Calculated properties

## cubic indium phosphide [F-43m, no. 216], complex formed by the phosphorus vacancy and a selenium dopant on a phosphorus site (V_P–Se_P), charge +1, spin 1/2, about C1 symmetry, nucleus: P with 4 In at 2.55 to 2.56 Å, 2.56 Å from the atom with the most spin
HSE06 results
remark: this charge is never the stable one; the isotropic part lacks core polarization
isotropic ³¹P hyperfine coupling a: 105 MHz
axial ³¹P hyperfine coupling b (A∥ = a + 2b): 15.8 MHz

## 3C-gallium phosphide, copper dopant on a gallium site (Cu_Ga), charge -1, spin 1/2, about C1 symmetry, nucleus: P with 1 Cu at 2.29 Å and 3 Ga at 2.32 to 2.35 Å, 2.29 Å from the atom with the most spin
HSE06 results
remark: the isotropic part lacks core polarization
isotropic ³¹P hyperfine coupling a: 43.4 MHz
axial ³¹P hyperfine coupling b (A∥ = a + 2b): 19.7 MHz